First-principles data

β-Si3N4(0001) surface with 6.0 NH2 and 6.0 NH groups per nm², Ta atom (bonded to 5 Cl, and to N of the surface) of intact adsorbed TaCl5, coverage 0.67 per nm² by r²SCAN ΔSCF on r²SCAN+rVV10 geometries (remark: not checked against measurements; a bond of the surface opens; less sure for a transition metal in a compound) -> initial-state contribution to the Ta 4f7/2 core-level shift relative to Ta bonded to 5 Cl in gas-phase TaCl5 -2.59 eV
amorphous InGaZnO4 with 6.9 OH per nm², Ta atom (in Cl3HOTa; bonded to O and 3 Cl, and to 2 O of the surface) of the adsorbed product of the step O-TaCl4* + H2O → O-TaCl3(OH)* + HCl (earlier: TaCl5 binds at O-H and loses Cl as HCl), coverage 0.86 per nm² by r²SCAN ΔSCF on r²SCAN+rVV10 geometries (remark: not checked against measurements; one small patch, and a learned potential made the glass; the surface is metastable, as it has a lower form; the product may have lower forms; less sure for a transition metal in a compound) -> initial-state contribution to the Ta 4f7/2 core-level shift relative to Ta bonded to 5 Cl in gas-phase TaCl5 -1.23 eV
Ru(0001) with 1 ML of H in fcc sites, Ta atom (in C10H31N5Ta, which has no bond to the surface; bonded to 5 N) of reacted Ta(NMe2)5 (turned into C10H31N5Ta (with H from the slab, with no bond to the surface)), coverage 0.99 per nm² by r²SCAN ΔSCF on r²SCAN+rVV10 geometries (remark: not checked against measurements; other products may be lower; less sure for a transition metal in a compound) -> initial-state part of the Ta 4f7/2 shift (relative to Ta bonded to 5 N in gaseous Ta(NMe2)5, after adding the adsorbate-free surface's work function) 3.08 eV